Calculated properties

Ba5Re3O15Br (P63cm) | r2SCAN | square of the largest thickness-shear coupling factor k 2.4 % | largest effective transverse piezoelectric coefficient of a clamped film 0.27 C/m² | maximum thin-film energy harvesting figure of merit 0.77 GPa
cristobalite-type BAsO4 (I-4) | r2SCAN | square of the largest thickness-shear coupling factor k 4.7 % | largest effective transverse piezoelectric coefficient of a clamped film 0.59 C/m² | maximum thin-film energy harvesting figure of merit 6.5 GPa
MgS (P63mc) | r2SCAN | square of the largest thickness-shear coupling factor k 4.8 % | largest effective transverse piezoelectric coefficient of a clamped film 0.37 C/m² | maximum thin-film energy harvesting figure of merit 2.4 GPa
SiP2S6 (R3) | r²SCAN+rVV10 and r²SCAN | square of the largest thickness-shear coupling factor k 1.3 % | largest effective transverse piezoelectric coefficient of a clamped film 0.32 C/m² | maximum thin-film energy harvesting figure of merit 0.92 GPa
indium(III) phosphide (InP) | r²SCAN+rVV10 and r²SCAN | square of the largest thickness-shear coupling factor k 0.0 % | largest effective transverse piezoelectric coefficient of a clamped film 0.04 C/m² | maximum thin-film energy harvesting figure of merit 0 GPa
Cd4Te3S (Pmm2) | r²SCAN+rVV10 and r²SCAN | square of the largest thickness-shear coupling factor k 1.1 % | largest effective transverse piezoelectric coefficient of a clamped film 0.16 C/m² | maximum thin-film energy harvesting figure of merit 0.3 GPa
MgHgSe2 (Pmn21) | r²SCAN+rVV10 and r²SCAN | square of the largest thickness-shear coupling factor k 4.2 % | largest effective transverse piezoelectric coefficient of a clamped film 0.45 C/m² | maximum thin-film energy harvesting figure of merit 1.8 GPa
AgInGeSe4 (I-4) | r²SCAN+rVV10 and r²SCAN | square of the largest thickness-shear coupling factor k 2.9 % | largest effective transverse piezoelectric coefficient of a clamped film 0.27 C/m² | maximum thin-film energy harvesting figure of merit 0.8 GPa
Cd3BeTe4 (P-43m) | r²SCAN+rVV10 and r²SCAN | square of the largest thickness-shear coupling factor k 0.1 % | largest effective transverse piezoelectric coefficient of a clamped film 0.06 C/m² | maximum thin-film energy harvesting figure of merit 0 GPa
CuGaTeS (Cc) | r2SCAN | square of the largest thickness-shear coupling factor k 0.2 % | largest effective transverse piezoelectric coefficient of a clamped film 0.12 C/m² | maximum thin-film energy harvesting figure of merit 0.1 GPa
AgIn4AlTe8 (P-42m) | r²SCAN+rVV10 and r²SCAN | square of the largest thickness-shear coupling factor k 1.4 % | largest effective transverse piezoelectric coefficient of a clamped film 0.20 C/m² | maximum thin-film energy harvesting figure of merit 0.4 GPa
Lu2V2O7 (P1) | r²SCAN+U and HSE06 | square of the largest thickness-shear coupling factor k 3.7 % | largest effective transverse piezoelectric coefficient of a clamped film 1.48 C/m² | maximum thin-film energy harvesting figure of merit 4.8 GPa